| Crystal | Space group | Case | Theory | Result |
|---|---|---|---|---|
| AlZr4CN4 | #44 | fixed Zr4CrCN4 cell | DFT (PBEsol) | density of states within about 0.2 eV of the Fermi energy 0.234 states/eV per atom |
| Mo4WSc | #12 | - | vdW-DF-C09 | density of states within about 0.2 eV of the Fermi energy 0.666 states/eV per atom |
| Sn4AuCo2 | #166 | at 2.5 GPa | WC | density of states within about 0.2 eV of the Fermi energy 0.531 states/eV per atom |
| NiIrFeTa | #47 | - | DFT (r2SCAN) | density of states within about 0.2 eV of the Fermi energy 0.387 states/eV per atom; mean Fermi velocity ⟨v_F⟩ 4.041 10⁵ m/s; spin polarization P close to the Fermi level -63.69 %; maximum spin magnetic moment on a single atom 2.356 Bohr magnetons; μ_orb of the most magnetic element 0.084 Bohr magnetons |
| CsNaMgCdBi2 | Pmm2 | - | DFT (LDA) | density of states within about 0.2 eV of the Fermi energy 0.050 states/eV per atom |
| Co3PdGeSi3 | #146 | - | HSE12 | density of states within about 0.2 eV of the Fermi energy 0.266 states/eV per atom |
| Hf4MgN5 | #87 | uniaxial strain ε = -0.75% along [001] | DFT (r2SCAN) | density of states within about 0.2 eV of the Fermi energy 0.197 states/eV per atom; energy relative to the unstrained structure 1.184 meV per atom; applied uniaxial stress (σ > 0 for tension) -4.347 GPa |
| Pt | #225 | uniaxially strained by -3.6% along [001], zero transverse strain | LAK | density of states within about 0.2 eV of the Fermi energy 1.757 states/eV per atom; mean Fermi velocity ⟨v_F⟩ 4.227 10⁵ m/s; energy relative to the unstrained structure 16.46 meV per atom; applied uniaxial stress (σ > 0 for tension) -9.768 GPa |